Calculated properties

The reaction SiHCl3(g) → SiCl3* + H* (dissociative adsorption) at two top atoms that surface each other across a trough (bare Si and bare Si) on H-covered Si(110) surface, apart from the reacting sites (A = 1.25 nm² per surface cell) was studied in rev-vdW-DF2//r2SCAN+rVV10 (remark: r2SCAN+rVV10 missed its lab check on barriers), where its forward reaction barrier from the adsorbed state equals 0.11 eV, its saddle-point energy relative to the separated reactants equals -0.19 eV, its ΔE‡_rev equals 2.14 eV and its maximum uphill energy along the reaction pathway, from any state to any later one equals 0.11 eV.

The etch step (*O)SiF3 + H2S(g) → *OH + SiF3(SH)(g) (H2S breaking the last Si-O back bond; once the site has reacted with 2 HF) on (101) surface of α-cristobalite SiO2 with a single-silanol density of 4.9 nm⁻² (simulation cell of 1.63 nm²) was studied in RPBE//r2SCAN+rVV10 (remark: r2SCAN+rVV10 missed its lab check on barriers), where its ΔE‡ relative to the adsorbed reactants equals 2.07 eV, its relative TS energy (separated reactants = 0) equals 1.90 eV and its backward activation energy E_a,b (adsorbed products as reference) equals 1.45 eV.

Within RPBE//r2SCAN+rVV10, the reaction GeH2* → GeH* + H* (decomposition of an adsorbed fragment; the group's H moves to a surface Ge atom that is bonded to its site) bridging neighbouring atoms of two dimers in one row (Si and Si) on otherwise clean Si0.5Ge0.5(001)-2×1, strained to the lattice of Si (−2.0%) (2.36 nm² cell) (remark: r2SCAN+rVV10 missed its lab check on barriers; a state with two lone dangling bonds may have a lower, spin-polarized form; one random arrangement of the alloy) is found to have a reaction barrier of 0.85 eV.

The reaction Cl* + H* → HCl(g) (recombinative desorption) at an atom of a step's edge and the lower terrace's nearest (C-Cl and Si-H) on 4H-SiC(0001) with single-bilayer steps and hydrogen passivation everywhere but the reaction site (A = 2.62 nm² per surface cell) was studied in RPBE//r2SCAN+rVV10 (remark: r2SCAN+rVV10 missed its lab check on barriers), where its reaction barrier equals 2.16 eV, its barrier for the back reaction out of an intermediate equals 0.28 eV and its overall barrier height, largest energy difference between any state and a later, higher one, counting desorption equals 2.16 eV.

The reaction O-H* + Hf(MeCp)2Me2 → O-Hf(MeCp)Me2* + MeCpH (Hf(MeCp)2Me2 = dimethylbis(methylcyclopentadienyl)hafnium) at a full inhibitor layer of bis(dimethylamino)dimethylsilane (bound by SiMe2(NMe2)2 + H* → SiC4H12N* + C2H7N; 1.7 per nm²) on amorphous HfO2 with 6.7 OH/nm² (A = 1.19 nm² per cell) was studied in ωB97M-V//r2SCAN+rVV10 (remark: not checked against measurements; a higher saddle may lie on the way; a surface atom is drawn up, over an unknown barrier; an unconfirmed saddle; crowded by its periodic images; one patch of a glass that a learned potential made), where its transition-state energy relative to the adsorbed state equals 3.39 eV.

The reaction C2H3O2* + H2O → AcOH + OH* at a full inhibitor layer of acetic acid (bound by AcOH + NH2* → C2H3O2* + NH3; 4.3 per nm²) on amorphous Si3N4, surface groups: 4.3 NH2/nm² + 4.3 NH/nm² (A = 1.16 nm² per cell) was studied in HSE06-D3(BJ)//r2SCAN+rVV10 (remark: r2SCAN+rVV10 missed its lab check on layers' densities and losses; its edge-sharing tetrahedra may be unusually reactive; one patch of a glass that a learned potential made; the saddle covers only part of the step; the slab has a lower form; the top comes before the co-reactant splits), where its transition-state energy relative to the adsorbed state equals 0.98 eV and its E_TS − E(separated reactants) equals 0.41 eV.